DFT results

formula & symmetry & system & method & remark & E$_{surf}$ [J/m^2] \\
\hline
triclinic MnGa$_{2}$ (2 1 0) surface & P$\bar{1}$ & - & DFT (r2SCAN) & - & 0.9 \\
rhombohedral ScTi$_{6}$Ru$_{7}$ (11$\bar{2}$0) surface & R$\bar{3}$ & - & DFT (r2SCAN) & - & 2.8 \\
chalcopyrite CuAlTe$_{2}$ (1 0 1) surface & - & - & DFT (r2SCAN) & - & 0.4 \\
Zr5Ge3O & P63/mcm & (11-22) surface & DFT (PBEsol) & - & 1.8 \\
tetragonal LaAlBr$_{6}$ (1 1 2) surface & P4$_{1}$22 & - & DFT (r2SCAN) & - & 0.1 \\
monoclinic Mg$_{3}$Zn$_{5}$Pt$_{4}$O$_{16}$ (1 0 $\bar{1}$) surface & P2/m & - & DFT (r2SCAN) & may be polar & 1.6 \\
tetragonal Ti$_{9}$Ni$_{2}$Ru$_{18}$B$_{8}$ (1 1 0) surface & P4/mbm & - & DFT (r2SCAN) & - & 2.6 \\
rhombohedral Ba$_{2}$Th$_{2}$SbAs$_{3}$ (02$\bar{2}$1) surface & R$\bar{3}$m & - & r²SCAN+rVV10 & - & 1.0 \\
rhombohedral La$_{3}$IrO$_{6}$ (21$\bar{3}$1) surface & R$\bar{3}$ & - & DFT (r2SCAN) & may be polar & 1.0 \\
monoclinic Rh$_{5}$Bi$_{8}$ (3 1 2) surface & C2/m & - & r²SCAN+rVV10 & - & 0.8 \\
cubic KBaRhMoO$_{6}$ (1 1 0) surface & F$\bar{4}$3m & - & DFT (r2SCAN) & - & 1.3 \\
triclinic SrNd$_{2}$Ga$_{2}$O$_{7}$ (0 0 1) surface & P1 & - & DFT (r2SCAN) & - & 1.3 \\
cubic BaCo$_{2}$F$_{6}$ (1 1 0) surface & Fm$\bar{3}$m & - & DFT (r2SCAN) & - & 0.7 \\
cubic Tl$_{4}$BrCl$_{3}$ (3 1 0) surface & Im$\bar{3}$m & - & r²SCAN+rVV10 & perhaps lowered by a distortion & 0.3 \\
Rb2ZnSiO4 & I-4 & (213) surface & r²SCAN+rVV10 & - & 0.9 \\
cubic BaMgAl$_{4}$CSe$_{6}$ (2 1 1) surface & F$\bar{4}$3m & - & DFT (r2SCAN) & - & 0.8 \\
trigonal PaAlC$_{2}$ (10$\bar{1}$0) surface & P3m1 & - & DFT (r2SCAN) & may be polar & 1.3 \\
Ta7C6 & I4/mmm & (110) surface & DFT (r2SCAN) & - & 1.7 \\
tetragonal CsThRu$_{4}$Si$_{2}$P$_{2}$ (0 0 1) surface & P4/mmm & - & r²SCAN+rVV10 & - & 0.5 \\
auricupride (Cu$_{3}$Au) & - & (1 1 1) facet & DFT (r2SCAN) & - & 1.3 \\
orthorhombic Ba$_{3}$GaN$_{3}$ (1 1 1) surface & Cmcm & - & DFT (r2SCAN) & - & 0.5 \\
orthorhombic Cu$_{2}$SeS (0 1 2) surface & Pna2$_{1}$ & - & DFT (r2SCAN) & - & 0.5 \\
tetragonal Zr$_{4}$NiGe (1 1 1) surface & I422 & no spin & DFT (PBEsol) & - & 2.0 \\
RbTiO(OH)3 & R-3 & (0001) surface & DFT (r2SCAN) & - & 0.2 \\